initially clean W(110) after adsorption of 21.2 H atoms per nm² (periodic surface cell, 0.85 nm² in area) was studied in r2SCAN+rVV10, where its number of back bonds broken in the simulation cell equals 0.0.